| crystal | symmetry | case | functional | remark | mean Fermi velocity v_F [×10⁵ m/s] |
|---|---|---|---|---|---|
| Lu5Si3C | P63/mcm, no. 193 | structure optimized with r2SCAN | r²SCAN | - | 2.93 |
| La2InSi2 | Pbam, no. 55 | r2SCAN-relaxed structure, c < a < b | LAK | - | 4.69 |
| ScHCl | R-3m, no. 166 | structure optimized with r2SCAN | r²SCAN | without dispersion, so weakly bound layers or chains may lie too far apart | 2.55 |
| HfNiGe | Pnma, no. 62 | relaxed using the r2SCAN functional, b the shortest axis and c the longest | LAK | - | 3.20 |
| A15 V3Ir | - | structure optimized with r2SCAN | r2SCAN+SOC | - | 4.27 |
| La3Nb2N6 | I4/mmm, no. 139 | structure optimized with r2SCAN | r2SCAN+SOC | - | 5.84 |
| B2 TiOs | - | structure optimized with r2SCAN | r²SCAN | - | 7.88 |
| LaTiGe3 | P63/mmc, no. 194 | structure optimized with r2SCAN | HSE06 | - | 6.16 |
| C15 KBi2 | - | structure optimized with r2SCAN | r²SCAN | without dispersion, so weakly bound layers or chains may lie too far apart | 12.5 |
| La3Sn7 | Cmmm | r2SCAN structure, axes a < c < b | r²SCAN | - | 6.11 |
| Ta2CrB2 | P4/mbm, no. 127 | structure optimized with r2SCAN | r²SCAN | - | 3.58 |
| WBe12 | I4/mmm | r2SCAN structure | r²SCAN | - | 8.17 |
| Li7Pb2 | P-3m1 | r2SCAN structure | r²SCAN | - | 7.01 |
| Pd3As | I-4, no. 82 | structure optimized with r2SCAN | HSE06 | - | 4.57 |
| Nb5Pt3O | P63/mcm | r2SCAN structure | LAK | - | 3.10 |
| Rh2Ga9 | P21/c | r2SCAN structure, axes b < a < c | HSE06 | - | 6.77 |
| LiRuSn4 | I4/mcm, no. 140 | structure optimized with r2SCAN | PBEsol | - | 5.58 |
| SrAu2Al2 | P4/nmm, no. 129 | structure optimized with r2SCAN | r2SCAN+SOC | - | 6.43 |
| Lu4C7 | P21/c | r2SCAN structure, axes a < c < b | r2SCAN+SOC | its Fermi surface is small, so slight doping could change this greatly; it has a gap, or nearly one, in some functional, so may be no metal | 4.29 |
| B11 ZrAg | - | structure optimized with r2SCAN | HSE06 | - | 6.07 |
| La3Ga4Cl | I4/mcm, no. 140 | structure optimized with r2SCAN | HSE06 | - | 5.51 |
| rhombohedral Ni3Se2 | R32, no. 155 | structure optimized with r2SCAN | r2SCAN+SOC | - | 4.01 |
| HfBe5 | P6/mmm, no. 191 | structure optimized with r2SCAN | LAK | - | 5.71 |
| LaNiGa2 | Cmmm, no. 65 | r2SCAN-relaxed structure, a < c < b | PBEsol | - | 4.13 |
| Sc3RuC4 | Immm | r2SCAN structure, axes a < b < c | r2SCAN+SOC | the lattice has imaginary phonons at 295 K in one or more functionals | 3.96 |
| pyrite-type NiAs2 | Pa-3 | r2SCAN structure | LAK | - | 3.71 |
| CaZn2Al2 | I4/mmm, no. 139 | structure optimized with r2SCAN | r²SCAN | - | 9.70 |
| Ru2P | Pnma, no. 62 | relaxed using the r2SCAN functional, b the shortest axis and c the longest | LAK | - | 2.27 |
| C15 Laves phase BaPt2 | - | structure optimized with r2SCAN | r2SCAN+SOC | - | 4.52 |
| LaRhAs | I41md, no. 109 | structure optimized with r2SCAN | LAK | - | 4.31 |
| TaBe12 | I4/mmm | r2SCAN structure | r2SCAN+SOC | - | 7.31 |
| Li2PdH2 | I4/mmm, no. 139 | structure optimized with r2SCAN | r2SCAN+SOC | - | 8.00 |